Calculated properties

| Crystal | Space group | measured | Theory | Remark | Result |
|---|---|---|---|---|---|
| Zr$_{3}$ZnO | Cmcm | - | r2SCAN, for its lowest face | - | surface energy 1.60 J/m^2; work function Φ 3.51 eV |
| Cu$_{3}$Sn | P6$_{3}$/mmc | Cu3Sn (ε): formation enthalpy = -31 kJ/mol, or -0.081 eV/atom (298 K) | r2SCAN meta-GGA | - | formation enthalpy 0.0 eV per atom |
| ZnFeSi2O6 | C2/c | - | r2SCAN+rVV10 | the magnetic order is undecided | largest atom-resolved magnetic moment 3.46 μ_B; spontaneous magnetization 0.43 T; energy advantage of parallel spin alignment over the best alternative arrangement -2 meV per magnetic atom |
| AuS$_{2}$Br | C222$_{1}$ | - | vdW-DF3-opt2 | - | volume per atom 26 Å³/atom |
| KAlTe$_{2}$ | I4/mcm | - | r2SCAN meta-GGA | - | formation enthalpy -1.0 eV per atom |
| Cu$_{2}$MgP$_{2}$S$_{6}$ | R3 | - | r2SCAN meta-GGA | - | formation enthalpy -0.6 eV per atom |
| LiSr$_{2}$Ge$_{3}$ | Fmmm | - | r2SCAN meta-GGA | - | bulk modulus K 44 GPa |
| HfCo2Al5 | I4/mmm | - | r2SCAN meta-GGA | the magnetic order is undecided | largest atom-resolved magnetic moment 0.26 μ_B; spontaneous magnetization 0.04 T; absolute value of the spin polarization at E$_{F}$ 21 %; energy advantage of parallel spin alignment over the best alternative arrangement 4 meV per magnetic atom |
| Hf$_{2}$Bi | C2/m | - | r2SCAN+rVV10 | - | mass per unit volume 13.53 g cm⁻³; energy above the lowest-energy combination of other phases -26 meV/atom; cohesive energy E$_{c}$ 5.57 eV per atom; DOS at the Fermi level 0.39 per eV per atom |
| Zr3AuN | Cmcm | - | r2SCAN meta-GGA | - | formation enthalpy -1.2 eV per atom |
| AgAl$_{3}$As$_{2}$Te$_{2}$ | C2 | - | r2SCAN+rVV10 | - | modulus of rigidity (G) 27 GPa; Young's modulus 71 GPa |
| NaInSn2 | P212121 | - | r2SCAN meta-GGA | - | mass per unit volume 5.20 g cm⁻³; energy above the lowest-energy combination of other phases 3 meV/atom; cohesive energy E$_{c}$ 2.70 eV per atom |